Simulation summary

formula, system, functional, remark, result
one Zn atom on defect-free freestanding single-layer 1T-HfS₂, at the transition state for passing through, r2SCAN+rVV10, -, distance from the sheet's mid-plane 0.08 Å; Bader charge of Zn 0.63 e; shortest Zn-S distance 2.13 Å; shortest Zn-Hf distance 2.52 Å; deformation energy of the sheet 3.89 eV
"lone Cr adatom on a suspended h-BN sheet, one layer thick, with a tetravacancy of one N and its three neighbours, its 6 edge atoms each saturated with one H", at the transition state for passing through, r2SCAN+rVV10, -, distance from the sheet's mid-plane 0.00 Å; Bader charge of Cr 0.30 e; Hirshfeld moment of Cr 4.97 μB; net spin moment 6 μB; shortest Cr-N distance 2.28 Å; deformation energy of the sheet 0.82 eV
"isolated Li atom on substrate-free 1H-MoTe₂ single layer with a through-thickness Te divacancy, one Te atom missing from each face at the same lateral site", at the transition state for passing through, r2SCAN+rVV10, -, distance from the sheet's mid-plane 1.87 Å; Bader charge of Li 0.89 e; Hirshfeld moment of Li 0.03 μB; net spin moment 1 μB; shortest Li-Mo distance 2.96 Å; deformation energy of the sheet 2.31 eV
"lone Pd adatom on a suspended 1H-MoS₂ sheet, one layer thick, with a 21.8° tilt boundary of pentagons and heptagons with S-S bonds", where it lands, r2SCAN+rVV10, this method missed its lab check, distance from the sheet's mid-plane 1.20 Å
single Y atom on unsupported 1H-phase MoS₂ monolayer with one Mo atom removed, at its deepest site, r2SCAN+rVV10, -, distance from the sheet's mid-plane 0.00 Å; Bader charge of Y 1.80 e; Hirshfeld moment of Y 0.07 μB; net spin moment 1 μB; shortest Y-S distance 2.62 Å; shortest Y-Mo distance 3.29 Å
"single Li atom on a freestanding h-BN sheet, one layer thick, with a divacancy", at the transition state for passing through, r2SCAN+rVV10, -, distance from the sheet's mid-plane 0.00 Å; Bader charge of Li 0.86 e; Hirshfeld moment of Li 0.03 μB; net spin moment 1 μB; shortest Li-N distance 1.81 Å; shortest Li-B distance 2.15 Å
one Cu adatom on Stone-Wales-defective free-standing graphene, at the transition state for passing through, r2SCAN+rVV10, -, distance from the sheet's mid-plane 1.10 Å; Bader charge of Cu 0.63 e; Hirshfeld moment of Cu 0.23 μB; net spin moment 1 μB; shortest Cu-C distance 1.86 Å; deformation energy of the sheet 7.30 eV
"lone cobalt adatom on suspended monolayer graphene with a subnanometre pore of one missing C6 ring, its 6 rim atoms replaced by oxygen", at the transition state for passing through, r2SCAN+rVV10, -, distance from the sheet's mid-plane 0.47 Å; Bader charge of Co 0.91 e; Hirshfeld moment of Co 0.98 μB; net spin moment 1 μB; shortest Co-O distance 1.66 Å; shortest Co-C distance 1.80 Å
one Sr atom on free-standing monolayer h-BN with a six-atom hole (one ring) whose 6 rim atoms each carry one H, where it lands, r2SCAN+rVV10, this method missed its lab check, distance from the sheet's mid-plane 2.85 Å
one Fe atom on free-standing pristine monolayer 1T-HfS2, at the transition state for passing through, r2SCAN+rVV10, -, distance from the sheet's mid-plane 0.00 Å; Bader charge of Fe 0.46 e; Hirshfeld moment of Fe 2.57 μB; net spin moment 2 μB; shortest Fe-S distance 2.25 Å; shortest Fe-Hf distance 2.50 Å
one Xe atom on substrate-free graphene with a hexagonal six-vacancy cluster and N_C substitutions at its 6 rim sites, in its physisorption well, r2SCAN+rVV10, -, distance from the sheet's mid-plane 2.42 Å; lateral distance from the defect's centre 0.00 Å; Bader charge of Xe 0.01 e; shortest distance from the guest Xe to the sheet's N 3.73 Å; largest displacement of an atom of the sheet 0.01 Å; net spin moment 0.00 μB
single Sr atom on a pristine graphene monolayer without a substrate, at the transition state for passing through, r2SCAN+rVV10, -, distance from the sheet's mid-plane 0.04 Å; Bader charge of Sr 1.41 e; Hirshfeld moment of Sr 0.00 μB; net spin moment 0 μB; shortest Sr-C distance 2.24 Å; deformation energy of the sheet 15.68 eV